CoGeU (P6_3/mmc, #194)
functional: DFT (PBEsol)
heat of formation: -0.3 eV/atom

Al4PbPt (P4/mmm, #123)
functional: DFT (LDA)
heat of formation: -0.3 eV/atom

Ge2Hg2PSb3 (C2, #5)
functional: hybrid DFT (HSE06)
remark: doubtful: it includes the strain energy of another functional's geometry
heat of formation: 0.0 eV/atom

RuNi7Si8 (Cm)
functional: DFT (PBEsol)
heat of formation: -0.6 eV/atom

K4O5W (I4, #79)
functional: hybrid DFT (HSE06)
heat of formation: -1.9 eV/atom

BFe3 (I-42m, #121)
functional: DFT (PBEsol)
heat of formation: -0.3 eV/atom

PtGa2SnO6 (R3)
functional: DFT (r2SCAN)
heat of formation: -1.3 eV/atom

BiBr2Pb4Sb (Imma, #74)
functional: SevenNet-l3i5 (machine-learned potential)
heat of formation: -0.3 eV/atom

ErSnZn (P6_3/mmc, #194)
functional: DFT (PBEsol)
heat of formation: -0.6 eV/atom

Cu7Sn (Fm-3m)
functional: DFT (PBEsol)
heat of formation: 0.0 eV/atom

La2O7Si2 (C2/m, #12)
functional: DFT (r2SCAN)
heat of formation: -3.4 eV/atom

CuPSeTe (R3m, #160)
functional: mBEEF
heat of formation: 0.1 eV/atom